Calculated properties

We ran ωB97M-V//ωB97X-D3(BJ) on the ligand redistribution HfF₄(g) + BCl₃(g) → HfClF₃(g) + BCl₂F(g) (remark: not checked against measurements) and found that its singlet TS enthalpy at 298 K with respect to the isolated reactants (step 1 of 2) is -15.3 kJ/mol.

We ran PBEsol on r2SCAN geometries on a Crᵢ center in cobalt disilicide (CoSi₂) (space group Fm3̄m) (remark: not checked against measurements) and found that its solution energy of Cr relative to bulk Cr is -0.57 eV.

When the second transition state in the aqueous cleavage of the Si-O bond of Si(CH3)2(OH)-OH (a cluster model of a low-k organosilicate) by water (3 further explicit waters, in pure water, associative path; at this point: H transfer) is calculated with ωB97M-V/SMD//B3LYP-D4, the Wiberg bond index (WBI) for the Si-O bond to the departing group is 0.55, the central Si atomic charge (IAO) is 1.68 e and the IAO charge on the leaving O is -0.76 e.

When an O atom (bonded to 3 In and 1 Zn; 2.90 Å from the defect) at interstitial H (charge +1; as a hydroxyl; nearest metals Zn at 2.5 Å, Zn at 2.5 Å, Zn at 2.5 Å, In at 2.7 Å and In at 2.8 Å) in amorphous indium-zinc oxide (1:1 In:Zn) is calculated with r²SCAN (remark: not checked against measurements; a learned potential made the glass; includes a lasting rearrangement of the glass; without the cell's charged background, about 0.2 eV higher per unit of positive charge; with the core hole its sign may differ), the initial-state oxygen 1s core-electron binding energy minus its mean value in the film without defects is 0.17 eV and the initial-state oxygen 1s core-electron binding energy minus that of the same atom without the defect is 0.05 eV.

We ran r2SCAN+rVV10 on the reaction O-H* + O-SiH(NMe2)2* → (O)2SiH(NMe2)* + HNMe2 (later ligand exchange; following O-H* + SiH(NMe2)3 → O-SiH(NMe2)2* + HNMe2; the grafted Si is bonded to one O of the surface) on hydroxylated monoclinic HfO2(-111), with 2.3 terminal OH and 2.3 bridging OH per nm² (1.31 nm² cell) (remark: other bonds change too; charges from the smooth valence density) and found that its Bader partial charge q of the Hf reaction center in the transition state is 2.62 e, its Bader partial charge q of the H reaction center in the transition state is 0.57 e, its Bader partial charge q of the Si reaction center in the transition state is 3.06 e and its Bader partial charge q of the N reaction center in the transition state is -1.45 e.

We ran DD-PBE0 on HSE06 geometries on Li_{Al}-Sc_{Al} in wurtzite aluminium nitride (charge -1, spin 1/2, about Cs symmetry, nucleus: Al with 4 N at 1.88 to 1.91 Å, 2.92 Å from the atom with the most spin) (remark: the isotropic part lacks core polarization) and found that its isotropic ²⁷Al HFCC is 7.54 MHz and its axial part b of the aluminum-27 hyperfine interaction (A∥ = A_iso + 2b) is 0.35 MHz.

When an ordered monolayer of the alkyne C10H18 (Si-H* + R-C≡CH → Si-CH=CHR*, R = octyl) on Si(110) with a full monolayer of atomic H in atop positions is calculated with optB88-vdW on rev-vdW-DF2 geometries (remark: this kind of calculation missed its lab check), the energetically most favourable coverage on a per-molecule basis, of 3.19 and 4.79 is 3.19 molecules/nm².

When the band of the skeletal bend at Si bonded to two C, N and O (mixed with the Si-N stretch of N bonded to two C and Si; skeletal bend at N bonded to two C and Si; one mode per cell) at the reacting site after the step O-H* + SiMe3(NC4H8) → O-SiMe2(NC4H8)* + CH4 on α-cristobalite SiO2(101) with 4.9 single silanols per nm² (1.6 nm² cell) is calculated with rev-vdW-DF2 (remark: such values missed their lab check in r2SCAN+rVV10; the product may have lower forms; less sure, as it couples to atoms that were held), the ν̃_harm is 428 cm⁻¹.